Simulation summary

Calculations on one impact of a neutral 35 eV Ar atom on p(2×1)-O/Mo(110) with O at 0.5 ML in 3-fold hollow sites (incident along the normal, aimed at a point 0.1 Å from the middle of the widest gap between the top atoms, on a line that passes 1.57 Å from Mo 0.1 Å below the top and 1.60 Å from Mo 0.1 Å below the top, slab at 0 K) with r2SCAN molecular dynamics (remark: one trajectory, not a mean) yield a total kinetic energy of the atoms remaining at the end of the 383 fs trajectory of 7.29 eV, an increase in potential energy at the end of the 383 fs run of 13.27 eV and an energy extracted by the damping forces emulating the rest of the solid over the whole 383 fs run of 9.84 eV.
With r2SCAN molecular dynamics, we obtain for one impact of a neutral 25 eV C atom on bare Si(100), with buckled dimers (p(2×2)) (incident along the normal, on a line that passes 1.79 Å from Si at the top and 0.84 Å from Si 1.4 Å below the top, slab at 0 K) (remark: one trajectory, not a mean) a total kinetic energy of the atoms remaining at the end of the 294 fs trajectory of 7.70 eV, an increase in potential energy at the end of the 294 fs run of 12.00 eV and an energy extracted by the damping forces emulating the rest of the solid over the whole 294 fs run of 5.04 eV.
With r2SCAN molecular dynamics, we obtain for one impact of a neutral 75 eV Ar atom on bare Ru(0001) slab (incident along the normal, aimed at a point 0.1 Å from the middle of the widest gap between the top atoms, on a line that passes 1.46 Å from Ru at the top and 1.58 Å from Ru at the top, slab at 0 K) (remark: one trajectory, not a mean) a total kinetic energy of the atoms remaining at the end of the 700 fs trajectory of 8.42 eV, an increase in potential energy at the end of the 700 fs run of 15.54 eV and an energy extracted by the damping forces emulating the rest of the solid over the whole 700 fs run of 42.21 eV.
With r2SCAN molecular dynamics, we obtain for one impact of a neutral 15 eV Ar atom on single free-standing layer of hexagonal BN (incident along the normal, aimed at a point 0.1 Å from the highest B atom, on a line that passes 0.10 Å from B at the top and 1.38 Å from N at the top, slab at 0 K) (remark: one trajectory, not a mean) a total kinetic energy of the atoms remaining at the end of the 193 fs trajectory of 7.09 eV, an increase in potential energy at the end of the 193 fs run of 6.18 eV and an energy extracted by the damping forces emulating the rest of the solid over the whole 193 fs run of 0.93 eV.